{"compound": "Ga2 S1 Se2", "space_group": "Imm2, no. 44", "method": "DFT (LDA)", "calculated bandgap energy [eV]": 1.12}
{"compound": "VRuP", "space_group": "F-43m", "method": "DFT (r2SCAN)", "calculated bandgap energy [eV]": 0.36}